Computed values

Q: What does PW91 give for hcp ruthenium metal (space group P6₃/mmc)?
A: The DOS within ~0.2 eV of EF is 0.842 states/eV per atom.

Q: What does WC give for ZnAl (space group R-3m)?
A: The DOS within ~0.2 eV of EF is 0.311 states/eV per atom and the mean carrier speed at the Fermi energy is 14.56 10⁵ m/s.

Task: estimate the DFT-PBE result for the (111) surface of fluorite-type CoSi2 (space group Fm-3m) (9.2 Å film).
Answer: DOS within ~0.2 eV of EF 0.673 states/eV per atom

Task: estimate the DFT (r2SCAN) result for the (100) surface of MoWSi4 (space group Cmmm) (4.5 Å film).
Answer: DOS within ~0.2 eV of EF 0.603 states/eV per atom

Task: estimate the vdW-DF-C09 result for a sheet of FeVS2Te2 (space group Cm) (1 layer).
Answer: DOS within ~0.2 eV of EF 0.479 states/eV per atom, spin polarisation of the electronic states near the Fermi level -10.76 % and largest atomic spin magnetic moment 0.992 μ_B

Q: What does DFT (LDA) give for hcp metallic rhodium(0001) (d_slab = 4.3 Å)?
A: The DOS within ~0.2 eV of EF is 1.829 states/eV per atom.

Q: What does WC give for PtNiGe₂(100) (space group Pmn2₁) (d_slab = 5.4 Å)?
A: The DOS within ~0.2 eV of EF is 0.537 states/eV per atom.

Q: What does DFT-PBE give for FeNiB₂ (space group Pmc2₁) (remark: doubtful)?
A: The DOS within ~0.2 eV of EF is 0.228 states/eV per atom.

Task: estimate the DFT (LDA) result for a two-dimensional structure of BiTaSe₄ (space group Cm) (1 ML).
Answer: DOS within ~0.2 eV of EF 0.270 states/eV per atom

Task: estimate the DFT (r2SCAN) result for FeB-type titanium monosilicide(010) (space group Pnma) (d_slab = 5.5 Å).
Answer: DOS within ~0.2 eV of EF 0.481 states/eV per atom

Task: estimate the DFT-PBE result for RuCoSi₂ (space group P2₁).
Answer: DOS within ~0.2 eV of EF 0.416 states/eV per atom, spin polarisation of the electronic states near the Fermi level -17.10 % and largest atomic spin magnetic moment 0.735 μ_B

Q: What does DFT (r2SCAN) give for rock-salt silicon carbide(001) (space group Fm-3m) (d_slab = 8.1 Å)?
A: The DOS within ~0.2 eV of EF is 0.267 states/eV per atom.

Task: estimate the RPBE+D3 result for R8 tin.
Answer: DOS within ~0.2 eV of EF 0.193 states/eV per atom

Q: What does DFT (r2SCAN) give for the (10-10) surface of NiMn (space group R-3m) (4.9 Å film) (remark: doubtful)?
A: The DOS within ~0.2 eV of EF is 1.662 states/eV per atom.

Q: What does DFT-PBEsol give for Hf₆CN₅(100) (space group C2/m) (d_slab = 20.3 Å)?
A: The DOS within ~0.2 eV of EF is 0.267 states/eV per atom.

Task: estimate the DFT-PBEsol result for FeB-type hafnium monosilicide(100) (space group Pnma) (d_slab = 3.4 Å).
Answer: DOS within ~0.2 eV of EF 0.884 states/eV per atom